aqueous cleavage of the Si-O bond of Si(OH)-O at a corner of the prism Si6O9, on the edge between its two triangles, whose other corners bear H (a cluster model of SiO2) by water (helped by H3PO4), explicit solvation by 3 further H2O, 1 mol dm⁻³ etchant, by an associative mechanism by ωB97M-V/SMD//B3LYP-D4 (remark: this method missed its lab check) -> Gibbs energy ΔG of the post-reactive complex relative to the reactants at infinite separation (25 °C) 24.2 kJ mol⁻¹
gas-phase formation of Al(SiCl3)(CH3)2 and SiCl4 from Al(CH3)2Cl and Si2Cl6 by silylation by CCSD(T)//ωB97X-D3(BJ) (remark: not checked against measurements) -> ΔH_rxn at 298 K 69.0 kJ mol⁻¹
the aqueous cleavage of the Si-C bond of SiF3-C2H5 (a cluster model of a low-k film, as made or after a plasma) by HF2⁻, 3 further explicit waters, etchant at 1 mol/L, associative path by ωB97M-V/C-PCM//B3LYP-D4 (remark: this method missed its lab check; the change with temperature is unreliable) -> common logarithm of the transition-state theory (TST) rate per bond per second in 1 molar etchant at 80 °C -6.1
product complex of the gas-phase ligand exchange Rh(C2H4)2(acac) + Si2H6 → RhH(C2H4)2 + CH3C(O)CHC(CH3)OSiH2SiH3, singlet; acac: acetylacetonate by r2SCAN-D4//ωB97X-D3(BJ) (remark: not checked against measurements) -> 298 K enthalpy referenced to the isolated reactants -86.8 kJ mol⁻¹
gas-phase dissociative ionization e⁻ + GeCl2(NMe2)2 → GeCl2(NMe2) + NMe2⁺ (rearranged) + 2 e⁻ by r2SCAN-D4//ωB97X-D3(BJ) (remark: not checked against measurements) -> thermodynamic energy threshold E_thr at 0 K 8.60 eV
Ru(EtCp)2 adsorbed on hydroxylated monoclinic HfO2(-111), with 2.3 terminal OH, 2.3 bridging OH and 2.3 H2O per nm², coverage 0.76 per nm², intact by RPBE-D3//r2SCAN+rVV10 (remark: not checked against measurements) -> Ead (negative values indicate attraction to the surface) -0.85 eV
isopropyl alcohol adsorbate on the bare Cu(100) surface, coverage 0.99 × 10¹⁴ cm⁻², molecular state by r2SCAN+rVV10 -> shortest O(adsorbate)-Cu(surface) bond length 2.23 Å, largest change in C-O bond length on adsorption 0.035 Å
amorphous In-Ga-Zn oxide (In:Ga:Zn = 5:1:6), Zn atom (bonded to 4 O; 3.09 Å from the defect) at an O vacancy holding two H (charge +2; as one H on metal and a hydroxyl; the missing O was bonded to 2 In and 1 Ga; nearest metals Ga at 1.8 Å, In at 2.3 Å, In at 2.4 Å, Zn at 3.4 Å and Zn at 3.7 Å) by r²SCAN (remark: such values missed their lab check; a learned potential made the glass) -> ⁶⁷Zn quadrupolar coupling constant C_Q 26.9 MHz, asymmetry ηQ of the quadrupole coupling tensor 0.72
gaseous AsO2F, name: fluorodioxoarsenic by binary-encounter-Bethe (BEB) theory on Hartree-Fock orbitals with an ωB97M-V threshold (remark: this method missed its lab check) -> maximum total ionisation cross section by electron impact 6.02 Å²
monoclinic ZrO2, Zr(i), spin magnetic moments of 0 and 1 μB in charge states 0 and -1, respectively, metastable in charge state 0 by HISS + one-dimensional multiphonon theory with HSE06 coupling (remark: a lower electronic state was found; one vibration describes it poorly; from an extrapolated curve; near or past the s-wave limit, so it only shows fast capture; such values missed their lab check badly, and real capture can be far faster) -> direct multiphonon electron capture cross-section at 300 K, charge state 0 5.7e-14 cm²
Ti (space group P63/mmc), freestanding nanowire (growth direction [0001], diameter 1.07 nm), periodic cell containing 24 atoms by r²SCAN (remark: magnetic here, unlike the bulk, perhaps spuriously; functionals differ widely on its moments) -> largest local magnetic moment on any atom 1.09 Bohr magnetons, minimum atomic magnetic moment m_min (negative when opposite to the largest moment) -1.08 Bohr magnetons, net magnetic moment per 24-atom cell (sum of atomic moments) 0.03 Bohr magnetons
thermal ALD of CuAl2 on Al-terminated θ-CuAl2(001) from [CuI]3, then AlH3(N(CH3)3), doses: 10 Pa for 2 s then 100 Pa for 10 s, with 5 s purges by a mean-field microkinetic model on optB88-vdW//rev-vdW-DF2 (worse than guessing on published processes) (remark: this model missed its lab check; growth may be false or begin too cold, as the functionals may put it too far downhill; growth from the precursor alone may be false; saturation is unsure, as dense layers rebuild the surface; unlimited, CVD-like growth from an endless supply of gas, off the film's composition; not yet steady) -> net Al gain per ALD cycle at a substrate temperature of 400 °C 1200 atoms/nm²
Co interstitial in a-TeO2, total charge +1, EF halfway between the band edges, sample mean over cells with the metal at each cell's lowest-energy site by PBEsol on r2SCAN geometries (remark: not checked against measurements; a learned potential made the glass; charge or spin leaves the guest in some cells; this method may prefer other sites) -> dissolution energy relative to bulk Co 0.56 eV, insertion energy relative to an isolated Co atom -5.26 eV
wurtzite ZnO, clean (10-10) surface, ordered monolayer of the phosphonic acid C2H7O3P (R-PO(OH)2 → RPO3H* + H*, R = ethyl, H* on a surface anion), packing density 2.39 molecules/nm², 2 per supercell by rev-vdW-DF2 (remark: not checked against measurements; protons moved, so the layer isn't quite the equation's product) -> average reaction energy per adsorbate (uncoated surface and gas as reference, negative = favourable) -3.45 eV, monolayer formation energy per unit area from the uncoated surface and the gas (negative if favourable) -8.2 eV/nm²
the gas-phase protolysis GaF3 + H2O2 → Ga(OOH)F2 + HF by collision-limit rate theory on ωB97M-V//ωB97X-D3(BJ) (remark: this method missed its lab check on rates; no saddle was found, and the real rate may be far lower) -> common logarithm of an upper bound on the second-order rate coefficient in cm³ molecule⁻¹ s⁻¹ at 100 °C in the infinite-pressure limit -13.2, common logarithm of an upper bound on the second-order rate coefficient in cm³ molecule⁻¹ s⁻¹ at 200 °C in the infinite-pressure limit -12.4, common logarithm of an upper bound on the second-order rate coefficient in cm³ molecule⁻¹ s⁻¹ at 300 °C in the infinite-pressure limit -11.8, common logarithm of an upper bound on the second-order rate coefficient in cm³ molecule⁻¹ s⁻¹ at 400 °C in the infinite-pressure limit -11.4
H substituted for one Mo atom 2.3 Å beneath the Mo/Si-terminated tetragonal MoSi2(110) surface, H displaced to one side of the vacant site, energy includes forming the vacancy by RPBE on rescaled rev-vdW-DF2 geometries (remark: the same calculation in rev-vdW-DF2 missed its lab check on pure metals) -> E_subst(H_Mo) relative to ½ H2(g) and Mo(s) 3.94 eV, segregation energy E_seg with respect to the same type of site at a depth of 4.6 Å (negative if this site is favoured) -0.31 eV
alpha-Al2O3, Si(Al)-Si(Al) associate, charge -1, spin 1/2, about C3 symmetry, nucleus: Al with 6 O at 1.84 to 2.03 Å, 3.16 Å from the atom with the most spin, mean of 3 alike by DD-PBE0 on HSE06 geometries (remark: this charge is never the stable one; the isotropic part lacks core polarization) -> ²⁷Al isotropic hyperfine coupling constant 6.49 MHz, ²⁷Al anisotropic hyperfine constant b (A∥ = a + 2b) 0.72 MHz
Ru(0001), with a quarter layer of O in hcp hollows (2×2), band of the C-H stretch of CH2 bonded to C and two Ru (the higher in wavenumber of 2 such; one mode per cell) at the reacting site after the step ZnEt2 → ZnEt* + Et*, 1.0 nm² cell by rev-vdW-DF2 (remark: not checked against measurements; the product may have lower forms) -> IR intensity per cell with the field normal to the surface 0.1 km/mol
zinc-blende GaAs (space group F-43m), C(As)-As(Ga) associate, charge +1, atom: As with 1 C at 2.01 Å and 3 As at 2.53 Å, part of the defect by r2SCAN ΔSCF (remark: such values missed their lab check; one k-point can split like atoms by about 0.3 eV) -> initial-state contribution to the As 3d core-level shift relative to the perfect crystal 2.45 eV
dissociation of adsorbed PH2 into PH* and H* on Al-terminated NiAl(100) by harmonic transition-state theory on RPBE//rev-vdW-DF2 -> log10 of the forward rate constant in s⁻¹ at 200 °C 7.0, log10 of the forward rate constant in s⁻¹ at 300 °C 8.1, log10 of the forward rate constant in s⁻¹ at 400 °C 8.9, log10(k_rev/s⁻¹) at 300 °C, per site at unit coverages 0.5
α-cristobalite SiO2(101) with 4.9 single silanols per nm², reaction O-H* + CoCp(CO)2 → O-Co(CO)2* + CpH (first ligand exchange), 1.63 nm² cell by RPBE//r2SCAN+rVV10 (remark: not checked against measurements) -> ΔE_ads before reaction (negative if bound) 0.04 eV, reaction energy with both reactants and products at infinite separation 1.91 eV, energy of the separated products relative to the separated reactants, at the best site found 1.45 eV, reaction energy excluding product desorption (separated reactants to adsorbed products) 1.55 eV, energy cost of desorbing the gaseous product from the surface 0.36 eV
amorphous In-Ga-Zn oxide (In:Ga:Zn = 10:1:1), O atom (bonded to 4 In; 2.47 Å from the defect) at an O vacancy (charge +2; the missing O was bonded to 4 In; nearest metals In at 2.1 Å, In at 2.2 Å, In at 2.5 Å, In at 2.7 Å and In at 3.0 Å) by HSE06 on r2SCAN geometries (remark: such values missed their lab check; a learned potential made the glass; includes a lasting rearrangement of the glass) -> C_Q(¹⁷O) -1.46 MHz
interfacial boron interstitial in coincidence-matched tetragonal WSi2(110)/3C-SiC(111) with the SiC slab terminated by Si, one impurity atom per 0.71 nm², near-coincidence match of 4:9 surface cells, in-plane rotation 0.2°, misfit accommodated by straining SiC -1.7% and -2.5% by RPBE (remark: not checked against measurements; an idealized interface, with no sites tried inside the SiC) -> most negative segregation energy from an interstitial site in bulk WSi2 (negative if segregation is favoured) -2.08 eV
β-Ga2O3 (space group C2/m), Al on Ga's site next to Ca on Ga's site, charge -1, on the Ga site with 6 O at 1.94 to 2.07 Å, atom: Ca with 6 O at 2.16 to 2.32 Å, part of the defect by r²SCAN -> QTAIM atomic charge of Ca in the ground state 1.55 e